Computed values

rev-vdW-DF2 gives Si<sub>2</sub>Cl<sub>6</sub> adsorbed on the silicon-terminated (112) face of tetragonal MoSi<sub>2</sub> already covered with 6.5 chlorine atoms per square nanometer (1.24 nm² cell) (remark: the surface itself rearranges; may include a further rebuilding of the surface) a Cl–Si bond length in the adsorbate of 2.05 angstrom and an intra-adsorbate Si–Si bond length of 2.34 angstrom.

DD-PBE0 on HSE06 geometries predicts that N on O's site next to N on O's site in MgO in Fm-3m (charge +2, spin 1, about D2h symmetry, nucleus: Mg with 5 O at 2.03 to 2.11 Å and 1 N at 2.34 Å, 2.34 Å from the atom with the most spin, mean of 4 alike) has a ²⁵Mg nuclear quadrupole coupling constant of 4.52 MHz and a net spin within the atom's Voronoi cell of 0.025 electrons.

r2SCAN with HSE06 band edges + a polaron self-interaction correction predicts that Ag at the Al position in ordered Sc<sub>0.125</sub>Al<sub>0.875</sub>N in Cm, no. 8 (an ordered alloy, on the 2a site with 4 N neighbours at a mean 1.91 Å) (remark: less sure for a partly filled d or f shell; may be too deep; the host's gap may be too narrow) has a charge-state transition level (-/2-) referenced to the VBM of 2.54 eV and a charge-state transition level (-/2-) under the CBM of 2.80 eV.

r2SCAN+rVV10 gives a top Zr atom (originally bonded to 6 F; already out on the surface, 6.4 Å from its lattice site) carrying 2 CH3CN on fluorinated m-ZrO<sub>2</sub>(-111) with 18.0 F/nm² (in a rebuilt form of the surface, 1.33 nm² cell) (remark: a state may be metastable; includes a rearrangement of the surface; the surface has many rebuilt forms, and lower ones may exist; the surface is metastable, as it has a lower form) a Bader charge of the Zr atom of 2.84 e, a total ligand charge from Bader analysis of 0.21 e, a displacement of the Zr atom away from the surface of -0.57 angstrom, a shortest Zr–surface bond length of 2.07 angstrom and a remaining surface coordination of the Zr atom, ligands excluded of 4.

PBEsol gives a 2-atom Nb cluster on bare RuAl(110) (lowest form found, unreacted with the surface) (remark: the same calculation in r2SCAN+rVV10 missed its lab check) an energy gain per atom on clustering of isolated adatoms (positive if clustering is favorable) of -0.24 eV, a reaction energy for cluster(N) → cluster(N−1) + isolated adatom, all adsorbed of -0.48 eV and an E/atom above the bulk metal of 0.70 eV.

harmonic transition-state theory on RPBE//rev-vdW-DF2 gives the reaction HCOOH* → HCO* + OH* on Mo(110) precovered with 2.9 (CH3)3CN per nm² (1.75 nm² cell) (remark: any barrier to entering the layer is left out) a common logarithm of the reaction probability per surface collision from the gas phase at 300 °C, layer blocking not included of -8.9.

HSE06-D3//r2SCAN+rVV10 predicts that O<sub>3</sub> on OCH<sub>3</sub>-functionalized α-cristobalite SiO<sub>2</sub>(101) (4.9 OCH<sub>3</sub> per nm²) (coverage 0.61 per nm², intact) (remark: not checked against measurements; at best metastable, as a reacted form is lower in r2SCAN+rVV10) has an adsorption energy, negative when adsorption is favourable of -0.04 eV.

ωB97X-D3(BJ) predicts that the product adduct in the gas-phase ligand-exchange reaction of WBr5 with Al(CH3)2Cl to give WBr4Cl and Al(CH3)2Br (doublet spin state) has a d(Al–Br) for the bond formed by the reaction of 2.45 angstrom and an Al–Br Mayer BO (bond made in the reaction) of 0.58.

r2SCAN+rVV10 predicts that the etch step *InCl2 + Cl2(g) → *InCl2-Cl + Cl (on 1 As and 1 In), where Cl is shared with In (Cl2 splitting its Cl-Cl bond; once the site has reacted with 2 Cl2) on (110)-oriented In<sub>0.5</sub>Ga<sub>0.5</sub>As with a clean surface (1.46 nm² cell) (remark: not checked against measurements; a barrierless path may exist; a lower path may exist; a surface atom is also pulled from its site; the alloy is an ordered stand-in; the reacting atom has left the lattice; the saddle may be that of another motion) has a barrier height for the reverse reaction of 1.50 eV.

r2SCAN predicts that a Ga atom (neighbours O at 1.83, 1.86, 1.87 and 1.89 Å; nearest metal Ga at 3.07 Å; 1.77 Å from the defect) at an O vacancy (charge +2; the missing O was bonded to 3 In and 1 Ga; nearest metals Ga at 1.8 Å, In at 2.1 Å, In at 2.1 Å, In at 2.6 Å and Ga at 3.8 Å) in amorphous indium gallium oxide with an atomic In:Ga ratio of 2:1 (remark: such values missed their lab check; a learned potential made the glass; includes a lasting rearrangement of the glass) has a quadrupole interaction constant C_Q of the ⁷¹Ga nucleus of -17.5 MHz and an EFG asymmetry parameter η of 0.81.

r2SCAN on r2SCAN+rVV10 geometries predicts that intact adsorbed HI on pristine α-Al<sub>2</sub>O<sub>3</sub>(0001) (coverage 0.73 per nm²) (remark: at best metastable, as a reacted form is lower) has an adsorbate-induced vacuum level shift relative to the adsorbate-free surface of -0.52 eV.

HISS gives V_O + N near the interface of a-HfO<sub>2</sub> on a-In<sub>2</sub>O<sub>3</sub> (6.5 Å into the amorphous In2O3 from interface 1) (remark: one site in one model; one charge is only metastable; the glass itself may hold the carrier; the defect moves or rebonds away from this site; includes a wider rearrangement of the stack; an unsure charge correction; its depth differs with its charge; the same calculation in HSE06 missed its lab check) a +5/+4 trap level above the valence band edge of amorphous In<sub>2</sub>O<sub>3</sub> of 3.06 eV.